Sc3CoNiZn in I4/mmm by LDA (remark: doubtful: it includes the strain energy of another functional's geometry) → mixing energy relative to Sc3Co2Zn and Sc3Ni2Zn in the P4/mmm structure 1.245 meV/atom